Calculations on InBAsSb (Pmm2) with PET-OMat-S (machine-learned potential) yield a V/N of 23.3 Å³/atom. With PET-OMat-S+D3(BJ) (machine-learned potential), we obtain for CdSnO2 (P4/nmm, tetragonal) (at p = 0.5 GPa) a V/N of 15.8 Å³/atom.